Ba4Al2Hf2O11 (#166) by DFT-r2SCAN → E_form -3.4 eV atom⁻¹
10^17.65 cm⁻³ Li-doped ZnTe from growth at 680 °C and anion share 1 by HSE (33% exact exchange) defect energies with mass action → log10 of the free hole concentration p in cm⁻³ 17.58, log₁₀(solubility/cm⁻³) 19.60, dopant chemical potential relative to saturation -0.590 eV